{"formula": "Nb₂LiO₅", "sg": "P1", "xc": "r²SCAN", "modulus of rigidity (G) [GPa]": 61, "elastic modulus (E) [GPa]": 157}
{"formula": "Nb₆GeC₃", "sg": "P2₁/m", "xc": "r²SCAN", "modulus of rigidity (G) [GPa]": 52, "elastic modulus (E) [GPa]": 144}
{"formula": "CoTcGe₄", "sg": "I4/mcm", "xc": "r²SCAN", "modulus of rigidity (G) [GPa]": 75, "elastic modulus (E) [GPa]": 194}
{"formula": "RbGdZnO3", "sg": "Cmcm", "xc": "r²SCAN", "modulus of rigidity (G) [GPa]": 22, "elastic modulus (E) [GPa]": 58}
{"formula": "AlGaP₂", "sg": "P4̄m2", "xc": "r²SCAN", "modulus of rigidity (G) [GPa]": 54, "elastic modulus (E) [GPa]": 136}
{"formula": "TbS₂", "sg": "P4/nmm", "xc": "r2SCAN+rVV10", "modulus of rigidity (G) [GPa]": 51, "elastic modulus (E) [GPa]": 131}
{"formula": "Sn₂TlTe₃", "sg": "P3̄m1", "xc": "r2SCAN+rVV10", "modulus of rigidity (G) [GPa]": 14, "elastic modulus (E) [GPa]": 39}
{"formula": "CdLa₂O₂", "sg": "I4/mmm", "xc": "r²SCAN", "modulus of rigidity (G) [GPa]": 23, "elastic modulus (E) [GPa]": 59}
{"formula": "ZrCu₂Te₃", "sg": "C2/m", "xc": "r2SCAN+rVV10", "modulus of rigidity (G) [GPa]": 26, "elastic modulus (E) [GPa]": 65}
{"formula": "TaBiBa₂O₆", "sg": "C2/m", "xc": "r²SCAN", "modulus of rigidity (G) [GPa]": 46, "elastic modulus (E) [GPa]": 125}
{"formula": "GaSrP", "sg": "Cmcm", "xc": "r²SCAN", "modulus of rigidity (G) [GPa]": 42, "elastic modulus (E) [GPa]": 100}
{"formula": "Sm2SiO4Se", "sg": "Pbcm", "xc": "r²SCAN", "modulus of rigidity (G) [GPa]": 63, "elastic modulus (E) [GPa]": 160}
{"formula": "GaNb₃C", "sg": "Cmcm", "xc": "r²SCAN", "modulus of rigidity (G) [GPa]": 98, "elastic modulus (E) [GPa]": 255}
{"formula": "Co₂N", "sg": "Pnnm", "xc": "r²SCAN", "modulus of rigidity (G) [GPa]": 98, "elastic modulus (E) [GPa]": 252}
{"formula": "Mn2VO5", "sg": "Pnma", "xc": "r2SCAN+U", "modulus of rigidity (G) [GPa]": 48, "elastic modulus (E) [GPa]": 126}
{"formula": "Er₂CTe", "sg": "R3̄m", "xc": "r2SCAN+rVV10", "modulus of rigidity (G) [GPa]": 67, "elastic modulus (E) [GPa]": 164}
{"formula": "Ga₃Cu₂Ca", "sg": "P6/mmm", "xc": "r²SCAN", "modulus of rigidity (G) [GPa]": 57, "elastic modulus (E) [GPa]": 140}
{"formula": "Ga₂SrTe₄", "sg": "Cccm", "xc": "r2SCAN+rVV10", "modulus of rigidity (G) [GPa]": 18, "elastic modulus (E) [GPa]": 44}
{"formula": "Sn₃Sr₉O₂", "sg": "P3̄m1", "xc": "r²SCAN", "modulus of rigidity (G) [GPa]": 32, "elastic modulus (E) [GPa]": 76}
{"formula": "wurtsalt ZrZnN₂", "sg": "P3m1", "xc": "r²SCAN", "modulus of rigidity (G) [GPa]": 89, "elastic modulus (E) [GPa]": 231}
{"formula": "Suzuki-type MgNa₆Br₈", "xc": "r²SCAN", "modulus of rigidity (G) [GPa]": 12, "elastic modulus (E) [GPa]": 30}
{"formula": "rock salt ZrSe", "xc": "r2SCAN+rVV10", "modulus of rigidity (G) [GPa]": 40, "elastic modulus (E) [GPa]": 107}
{"formula": "Sn₂La₂O₇ pyrochlore", "xc": "r²SCAN", "modulus of rigidity (G) [GPa]": 86, "elastic modulus (E) [GPa]": 221}
{"formula": "PtNdGe", "sg": "I4₁md", "xc": "r²SCAN", "modulus of rigidity (G) [GPa]": 35, "elastic modulus (E) [GPa]": 96}